At the r²SCAN level, Cu₄Lu₃Si₄(121) [Immm] shows a surface energy per unit area of 1.51 J/m².
According to r²SCAN, the (110) surface of Ba2Al3Ge [Pmm2] has a surface energy per unit area of 0.77 J/m².
According to r²SCAN, double perovskite CrMn₂SbO₆(011) has a surface energy per unit area of 0.93 J/m².
According to r²SCAN, Ba3Sc2Cr2As2O5 [I4/mmm] has a formation energy per atom of -2.51 eV atom⁻¹.
At the r²SCAN level, InMg₂N [Cmcm] shows an average volume per atom of 16.8 Å³ per atom.
At the r²SCAN level, Ir₂Y₅O₁₂ [C2/m] shows a net spin moment of 0.00 μB/atom.
At the r²SCAN level, the (0001) surface of ZrNb2C2 [R-3m] shows a work function φ of 4.62 eV.
At the Boltzmann equation in r2SCAN+rVV10 level, AlNaK₂As₂ [Ibam] shows a fraction of the phonon thermal conductivity carried by interband tunneling at room temperature (r2SCAN BTE) of 5.00 %, a lattice thermal conductivity anisotropy ratio κ_max/κ_min at room temperature (BTE, r2SCAN) of 2.42, a minimum over directions of the lattice thermal conductivity κ_l at room temperature from r2SCAN Boltzmann transport of 1.42 W/m-K, a mean relative phonon linewidth at room temperature (BTE, r2SCAN) of 1.50 % and a direction-averaged lattice thermal conductivity κ_L at room temperature from dispersion-corrected r2SCAN of 2.39 W/m-K.
At the r²SCAN level, A15 AuTa₃ (remark: the magnetic order is undecided) shows a largest atom-resolved magnetic moment of 0.07 μB, a spontaneous magnetization of 0.07 T, a magnitude of the spin polarization at the Fermi level of 2 % and a magnetic energy difference ΔE = E_other − E_FM (lowest-energy other order) of 1 meV per magnetic atom.
According to a learned potential, harmonic, on a structure that the potential relaxed and DFT didn't, cryolite-type TiNa₃F₆ has a lowest Γ-point optical phonon frequency from a machine-learned potential (negative if imaginary) of 46 cm^-1, a highest zone-centre mode wavenumber from an ML force field neglecting LO/TO splitting of 550 cm^-1, a lowest vibrational wavenumber among modes that double the unit cell (machine-learned force field, negative when imaginary) of -40 cm^-1, a MLIP minimum phonon frequency ω_min (negative if imaginary, otherwise 0) of -40 cm^-1 and a maximum phonon frequency (machine-learning potential) of 601 cm^-1.
At the GGA-PBEsol level, Ta₈Ti [I4/mmm] shows a compression modulus of 197 GPa.
At the r²SCAN level, RhZnNa₂O₄ [P2/m] shows a largest atom-resolved magnetic moment of 0.45 μB, a spontaneous magnetization of 0.14 T and a magnetic energy difference ΔE = E_other − E_FM (lowest-energy other order) of 4 meV per magnetic atom.
At the r²SCAN level, Ni₂Mg₂Ge [C2/c] shows a root-mean-square band velocity at E_F of 4.59 10⁵ m/s, a plasma frequency along the a axis of 3.42 eV, an unscreened plasma frequency along b of 3.89 eV and a c-axis plasma energy ħω_p of 5.13 eV.
According to r2SCAN+rVV10, Ag₂CsTe₃ [P2₁/m] has a net spin moment of 0.00 μB/atom.
According to r2SCAN+rVV10, ZnSrBa(001) [P4/nmm] has a surface energy per unit area of 0.35 J/m².
At the r2SCAN+rVV10 level, Al₂CuLiTe₄ [I4̄] shows a maximum directional lattice thermal conductivity at room temperature from the Boltzmann transport equation with r2SCAN of 7.30 W/m-K.
At the r²SCAN level, CdLa₂Ge₃ [Fmmm] shows a calculated band-gap energy of 0.00 eV.
According to r2SCAN+rVV10, CaSr₃N₂Cl₂(010) [Cm] has a surface energy per unit area of 1.00 J/m².
According to r²SCAN, Ni₂Sr₃O₅ [Immm] has a compression modulus of 123 GPa.
At the ensemble Monte Carlo (on r2SCAN's valleys corrected by HSE06) level, ordered Sc₀.₂₅Ga₀.₇₅N [Cm] shows a drop in electron drift velocity from its peak to its value at twice the peak field of 48 %, a peak electron drift velocity of 2.89 10⁷ cm/s, an electric field to reach 90% of the maximum electron drift velocity of 130 kV/cm, a MC-simulated electron mobility μ_n along the applied field of 1700 cm²/Vs, a field E_peak of maximum electron drift velocity of 180 kV/cm and an average energy per electron in an electric field of 300 kV/cm of 1.106 eV.
According to r2SCAN+U, CaLaFeMoO6 [Pc] has a calculated band-gap energy of 0.97 eV.
According to HSE06, Cu2InBS4 [I-42m] has a calculated direct band gap of 1.40 eV.
At the r2SCAN+rVV10 level, ordered In₀.₇₅Ga₀.₂₅P(311) [P4̄3m] shows a surface energy per unit area of 0.70 J/m².
At the r²SCAN level, In₂ZnGeN₄ [Pc] (temperature: 300, grain: 20) shows a phonon thermal conductivity along the c axis at room temperature from r2SCAN Boltzmann transport calculations of 35.58 W/m-K.